DFT results

## elementary step Ru(CH3)F4* + * → RuF4* + CH3* on Ru(0001)
optB88-vdW//rev-vdW-DF2 results
remark: this method puts whole depositions too far uphill
reaction energy for separately adsorbed reactants and products: -0.45 eV